AlPt$_6$Sr$_2$B (space group R-3m, rhombohedral) by r2SCAN => states at Fermi level with spin-orbit coupling 0.35 per eV per atom
NbNa$_2$I$_6$ (space group R-3, rhombohedral) by r2SCAN+rVV10 => energy above hull 35 meV/atom, cohesive energy 2.91 eV/atom, density 4.55 g/cm³, formation energy with spin-orbit coupling -0.926 eV/atom
InPdMg$_3$ (space group C2/m, monoclinic) by r2SCAN => interband ε2 (3 eV) 9.5, interband ε2 (5 eV) 3.0
Fe$_4$Cs$_7$Te$_8$ (space group Cc, monoclinic) by r2SCAN+rVV10 => electron density of states mass 12 m_e, effective density of conduction states at 300 K 1e+21 per cm³, distance to the next conduction band of its spin 0.00 eV, hole mass 11 m_e, hole density of states mass 6.9 m_e, effective density of valence states at 300 K 4.6e+20 per cm³
Co$_4$ZrAs$_2$ (space group P4$_2$/mnm, tetragonal) by r2SCAN => volume 13.3 Å³ per atom
C$_{16}$H$_{14}$Cl$_3$N$_3$O (space group P-1, triclinic) by r2SCAN+rVV10 => distance to the next valence band 0.04 eV
Y$_3$Ge$_4$ (space group Cmcm, orthorhombic) by r2SCAN => states at the Fermi level 0.28 per eV per atom
Na2InF5 (space group Cmcm) by r2SCAN => bulk modulus 41 GPa
Cr$_2$Y$_2$O$_7$ (space group I4$_1$/a, tetragonal) by r2SCAN+U => formation energy -2.95 eV per atom
MoCaSr$_2$N$_4$ (space group Pmn2$_1$, orthorhombic) by r2SCAN (remark: elastically unstable) => elastic constant (C44) 44.7 GPa, elastic constant (C55) 41.8 GPa, elastic constant (C66) -6.5 GPa
HgBiFrTe$_3$ (space group Cmcm, orthorhombic) by r2SCAN+rVV10 => field gradient Vzz (Fr) 9.57 ×10²¹ V/m², field gradient's asymmetry (Fr) 0.02, field gradient Vzz (Bi) 12.6 ×10²¹ V/m², field gradient's asymmetry (Bi) 0.17, quadrupole coupling size (Bi) 129 MHz, highest NQR line (Bi) 21.4 MHz
Bi$_4$P$_6$Se$_{18}$ (space group P-1, triclinic) by r2SCAN+rVV10 shifted to the HSE06 gap => refractive index at 589 nm (at 16° from a) 3.58, refractive index at 589 nm (at 34° from c) 3.68, refractive index at 589 nm (at 29° from b) 3.73